Q: What does Meep, on r2SCAN+rVV10 with the gap of HSE06 give for Ba2OI2 [Ibam]?
A: The ER of the wire-grid polarizer (WGP) at 193 nm is 23.4 dB and the wire-grid transmission for the passed polarisation at 193 nm is 22 %.

Task: estimate the Meep, on r2SCAN with the gap of HSE06 result for Br4Ca3CdTe2 [R3m, rhombohedral].
Answer: ER of the wire-grid polarizer (WGP) at 193 nm 28.1 dB and wire-grid transmission for the passed polarisation at 193 nm 28 %

Q: What does Meep, on r2SCAN with the gap of G₀W₀@r2SCAN give for As2Br2Zn [R-3m, rhombohedral] (gap: G0W0, wavelength: 193, period: 100, width: 30, height: 150)?
A: The ER of the wire-grid polarizer (WGP) at 193 nm is 35.4 dB and the wire-grid transmission for the passed polarisation at 193 nm is 24 %.

Task: estimate the Meep, on r2SCAN+U with the gap of HSE06 result for CrO8Ti2V2 [P1, triclinic].
Answer: ER of the wire-grid polarizer (WGP) at 193 nm 35.9 dB and wire-grid transmission for the passed polarisation at 193 nm 26 %